DFT results

At the DFT (r2SCAN) level, the Cu(331) surface vacancy (fcc) (unreconstructed surface, larger 180-site supercell) (remark: this method missed its lab check on pure metals' adatoms) shows an Em∥, migration barrier in the [-110] direction of 0.63 eV and an Em (⊥ [-110]) of 1.26 eV.
According to DFT (r2SCAN), Ni diffusing interstitially in hafnium mononitride (HfN) in #225 (remark: not checked against measurements) has a barrier to long-range 3D migration of 0.89 eV, an E_sol of Ni at the highest saddle point (μ_Ni = E_bulk) of 6.96 eV, a ΔE (true interstitial − most stable form, on a host atom's site) of 0.51 eV and a migration barrier for purely interstitial diffusion, without occupying a host lattice site of 0.38 eV.
At the DFT (r2SCAN) level, the Ni-site vacancy at the Al/Ni-terminated surface of the CsCl-type NiAl(211) slab (ideal, unreconstructed surface) (remark: this method missed its lab check on pure metals' adatoms; a lower path may exist) shows an Em (⊥ [01-1]) of 2.44 eV and an Ea of diffusion ⊥ [01-1], formation energy included, stoichiometric crystal at 300 °C of 2.66 eV.
At the DFT (PBEsol) level, S diffusing interstitially in beta-silicon nitride (path: the lowest for long-range travel along one line, charge 0) (remark: not checked against measurements) shows a migration barrier of 0.70 eV, an activation volume for migration (positive when the barrier increases with pressure) of -1.7 Å3, a biaxial strain sensitivity of the activation energy for migration, (001) plane, tension positive of 35 meV/%, a lower limit over orientations of the slope of hopping barrier versus tensile strain, uniaxial loading along [100] of -92 meV/% and a largest (most positive) strain coefficient of the migration energy among orientations, under uniaxial tension along [100] of 78 meV/%.
At the DFT (r2SCAN) level, Mo diffusing interstitially in silicon-I (path: the lowest for long-range travel, charge 0) (remark: a change of spin could lower the barrier) shows a migration barrier of 2.23 eV.
At the RPBE level, diffusion of the Ti vacancy along the coincidence interface of C54 TiSi2(001) with Ru(0001) (matched at 1:3 surface cells, rotated by 29.9°, Ru strained by 2% and 1.4%, with a the shortest axis and c the longest) (remark: the same calculation in r2SCAN missed its lab check; an idealized interface) shows a barrier height for diffusive migration along [110] of 2.20 eV, an in-plane diffusion barrier normal to [110] of 2.28 eV, an excess migration barrier over bulk for the easiest direction of -1.37 eV and a migration barrier in the easiest direction minus the bulk's, plus the segregation energy of -2.41 eV.
At the DFT (r2SCAN) level, Ge migration by the interstitial mechanism in Si2N2O in Cmc21 (path: the lowest for long-range travel along one line, charge +2) (remark: not checked against measurements) shows a migration barrier of 0.68 eV, an activation volume for migration (positive when the barrier increases with pressure) of 4.0 Å3, a biaxial strain sensitivity of the activation energy for migration, (001) plane, tension positive of -42 meV/% and a slope of the hopping barrier versus tensile strain for uniaxial loading along [100] of 30 meV/%.
At the RPBE level, an adsorbed titanium atom on the Al-terminated (110) facet of Al₃Ti in the D0_22 phase (unreconstructed surface, lowest-energy termination) (remark: the same calculation in r2SCAN missed its lab check on pure metals' adatoms; its lowest form is Ti on Al's site plus Al adatom; uses lower magnetic states in which it wasn't relaxed) shows an Em∥, migration barrier in the [-110] direction of 0.77 eV, a sum of formation and migration energies for diffusion along [-110], stoichiometric composition at 300 °C of 2.14 eV and a migration barrier along [-110] relative to the lowest metastable state on the path of 0.33 eV.
At the optB86b-vdW on r2SCAN geometries level, vacancy-mediated Ag diffusion in tantalum hemicarbide (Ta₂C) in #164 (Ta-site substitutional–vacancy pair, vacancy also on the Ta site) (remark: not checked against measurements; activation energies built on it missed their lab check) shows an Em in the (001) plane of 3.12 eV, an upper limit on the migration energy for diffusion in all three dimensions of 4.67 eV and a peak energy of the highest impurity–vacancy exchange step, measured from the most strongly bound impurity–vacancy pair of 2.22 eV.
According to PBEsol on r2SCAN geometries, Cu migration by the vacancy mechanism in TaC in Fm-3m (on C's site, paired with a vacancy of C) (remark: not checked against measurements; activation energies built on it missed their lab check) has a barrier to long-range 3D migration of 2.88 eV and a peak energy of the highest impurity–vacancy exchange step, measured from the most strongly bound impurity–vacancy pair of 2.76 eV.
At the hybrid DFT (HSE06) level, Zn diffusing interstitially in c-boron nitride (path: the lowest for long-range travel, charge +2) (remark: not checked against measurements) shows a migration barrier of 1.70 eV.
According to DFT (PBEsol), diffusion of the Al vacancy along the coincidence interface of Al-terminated θ-CuAl2(001) with TiN(001) (1:4 heterointerface supercell, azimuthal angle 0°, misfit strain of 0.3% and 0.3% accommodated in TiN) (remark: the same calculation in r2SCAN missed its lab check; an idealized interface) has a barrier height for diffusive migration along [010] of 0.54 eV, a barrier height for diffusive migration along [-100] of 0.54 eV, an excess migration barrier over bulk for the easiest direction of 0.01 eV and a migration barrier in the easiest direction minus the bulk's, plus the segregation energy of -0.25 eV.
According to DFT (PBEsol), V_Si in trinickel silicide (Ni₃Si) in #221 (remark: the same calculation in r2SCAN missed its lab check on diffusion in compounds; uses lower magnetic states in which it wasn't relaxed) has a migration barrier of 2.36 eV and a sum of defect formation energy and migration barrier, stoichiometric crystal at 300 °C of 4.65 eV.
According to DFT (PBEsol), the Au vacancy on Al-terminated P21/m AuAl(001) (ideally cleaved surface, lowest-energy termination, cell angle β = 92°) (remark: the same calculation in r2SCAN missed its lab check on pure metals' adatoms; its lowest form is Au vacancy plus Al on Au's site plus Au on Al's site; a lower path may exist; may depend on the cell's size; this ideal face wouldn't be stable in equilibrium) has an Em∥, migration barrier in the [010] direction of 1.06 eV, a migration barrier along [010] relative to the lowest metastable state on the path of 0.37 eV and an energy difference ΔE (saddle point minus unreconstructed defect) for the [010] migration path of 0.29 eV.
At the DFT (PBEsol) level, diffusion of the pair of substitutional Cu and a vacancy on N sites in bulk rock-salt TiN (remark: not checked against measurements) shows a migration energy of 2.84 eV.
According to DFT (r2SCAN), In migration by the interstitial mechanism in α-Al2O3 in R-3c (path: the lowest for long-range travel, charge +3) (remark: not checked against measurements) has a migration barrier of 3.53 eV, an activation volume for migration (positive when the barrier increases with pressure) of 6.6 Å3, a biaxial strain sensitivity of the activation energy for migration, (001) plane, tension positive of 244 meV/%, a lower limit over orientations of the slope of hopping barrier versus tensile strain, uniaxial loading along [100] of 60 meV/% and a largest (most positive) strain coefficient of the migration energy among orientations, under uniaxial tension along [100] of 116 meV/%.
At the RPBE level, V_Cu in AlCu in #12 (unit cell angle β = 125°) (remark: the same calculation in r2SCAN missed its lab check on diffusion in compounds) shows an activation energy for migration along [100] of 1.16 eV, a diffusion activation energy Q along the a axis, defect formation plus migration, stoichiometric composition at 300 °C of 1.48 eV, a migration energy along the b axis of 1.16 eV and an activation energy for diffusion along b (formation + migration), stoichiometric crystal at 300 °C of 1.48 eV.
According to DFT (PBEsol), B diffusing interstitially in wurtzite gallium(III) nitride in #186 (path: the lowest for long-range travel within one plane, charge +1) (remark: not checked against measurements) has a migration barrier of 1.07 eV.
At the RPBE level, the Li adatom on Li-terminated L12 Al3Li(100) (most stable rearrangement of the surface atoms found with 1×1 periodicity) (remark: the same calculation in r2SCAN missed its lab check on pure metals' adatoms; this form of the face wouldn't be stable in equilibrium) shows a migration barrier of 0.18 eV and an E_f + Em, stoichiometric, 300 °C of 0.43 eV.
At the DFT (r2SCAN) level, a single Al adatom on the fcc Al (110) surface (ideal, unreconstructed surface) (remark: this method missed its lab check; this ideal face wouldn't be stable in equilibrium) shows an Em∥, migration barrier in the [-110] direction of 0.45 eV and an Em (⊥ [-110]) of 0.62 eV.
According to DFT (PBEsol), the Ni vacancy on Ni/Si-terminated fluorite NiSi2(331) (unreconstructed surface, lowest-energy termination) (remark: the same calculation in r2SCAN missed its lab check on pure metals' adatoms; its lowest form is Si vacancy plus Si on Ni's site; a lower path may exist; this ideal face wouldn't be stable in equilibrium) has an Em∥, migration barrier in the [-110] direction of 1.45 eV and an energy difference ΔE (saddle point minus unreconstructed defect) for the [-110] migration path of 1.25 eV.
According to DFT (r2SCAN), an adatom of aluminum on the D022 Al₃Hf(112) surface whose top layer is aluminum (most stable rearrangement of the surface atoms found with 1×1 periodicity) (remark: this method missed its lab check on pure metals' adatoms; uses lower magnetic states in which it wasn't relaxed) has an Em∥, migration barrier in the [11-1] direction of 0.96 eV, a sum of formation and migration energies for diffusion along [11-1], stoichiometric composition at 300 °C of 1.50 eV, an Em (⊥ [11-1]) of 0.82 eV and an Ea of diffusion ⊥ [11-1], formation energy included, stoichiometric crystal at 300 °C of 1.36 eV.
At the PBEsol on r2SCAN geometries level, vacancy-mediated Hf diffusion in copper dialuminide (CuAl₂) in #140 (Al-site substitutional–vacancy pair, vacancy also on the Al site) (remark: not checked against measurements; activation energies built on it missed their lab check) shows an Em in the (110) plane of 1.69 eV, an upper limit on the migration energy for diffusion in all three dimensions of 2.93 eV and a peak energy of the highest impurity–vacancy exchange step, measured from the most strongly bound impurity–vacancy pair of 1.63 eV.
At the optB86b-vdW on r2SCAN geometries level, Pt diffusing interstitially in zirconium mononitride (ZrN) in #225 (remark: not checked against measurements) shows a barrier to long-range 3D migration of 1.83 eV, an E_sol of Pt at the highest saddle point (μ_Pt = E_bulk) of 10.13 eV, a ΔE (true interstitial − most stable form, on a host atom's site) of 1.32 eV and a migration barrier for purely interstitial diffusion, without occupying a host lattice site of 0.51 eV.
At the RPBE level, the Lu adatom on Si-terminated CrB-type LuSi(110) (ideal cut, lowest-energy termination) (remark: the same calculation in r2SCAN missed its lab check on pure metals' adatoms; uses lower magnetic states in which it wasn't relaxed) shows an Em∥, migration barrier in the [001] direction of 1.03 eV, a sum of formation and migration energies for diffusion along [001], stoichiometric composition at 300 °C of 1.32 eV, an Em (⊥ [001]) of 1.32 eV and an Ea of diffusion ⊥ [001], formation energy included, stoichiometric crystal at 300 °C of 1.61 eV.
At the DFT (r2SCAN) level, diffusion of the interstitial H in bulk CsCl-type RuAl (remark: not checked against measurements) shows a migration energy of 0.20 eV.
According to RPBE on r2SCAN geometries, vacancy-mediated Co diffusion in AlTiN₂ in #141 (ordered-alloy cell, substitutional defect at N as a complex with a N monovacancy) (remark: not checked against measurements; a lower path may be missing; activation energies built on it missed their lab check) has a barrier to long-range 3D migration of 3.12 eV and a peak energy of the highest impurity–vacancy exchange step, measured from the most strongly bound impurity–vacancy pair of 0.83 eV.
According to DFT (PBEsol), the Au vacancy on Al-terminated fluorite AuAl2(111) (unreconstructed surface, lowest-energy termination) (remark: the same calculation in r2SCAN missed its lab check on pure metals' adatoms; its lowest form is Al vacancy plus Al on Au's site; a lower path may exist; this ideal face wouldn't be stable in equilibrium) has a migration barrier of 1.30 eV, an E_f + Em, stoichiometric, 300 °C of 2.42 eV and a saddle-point energy relative to the unreconstructed defect of 0.78 eV.
According to DFT (r2SCAN), yttrium-on-aluminum-site plus aluminum monovacancy pair in YAl₃ in #194 (remark: this method missed its lab check on diffusion in compounds) has a migration barrier in the basal plane of 2.55 eV, a sum of defect formation energy and basal-plane migration barrier, stoichiometric crystal at 300 °C of 6.18 eV, an activation energy for migration along [001] of 1.51 eV and an Ea of diffusion along [001], formation energy included, stoichiometric material at 300 °C of 5.13 eV.
At the HSE06 on r2SCAN geometries level, Si diffusing interstitially in titanium diboride (TiB₂) in #191 (remark: not checked against measurements; a hybrid on so coarse a k-mesh is unreliable in a metal) shows an Em in the (001) plane of 3.21 eV.
At the RPBE level, Alᵢ in lithium aluminide (LiAl) in #227 (remark: the same calculation in r2SCAN missed its lab check on diffusion in compounds; its lowest form is Al on Li's site plus Li interstitial) shows a migration barrier of 0.16 eV and a saddle-point energy relative to the unreconstructed defect of 0.09 eV.
According to DFT (PBEsol), the Al vacancy on Al-terminated fluorite PtAl2(111) (unreconstructed surface, lowest-energy termination) (remark: the same calculation in r2SCAN missed its lab check on pure metals' adatoms) has a migration barrier of 0.94 eV and an E_f + Em, stoichiometric, 300 °C of 2.12 eV.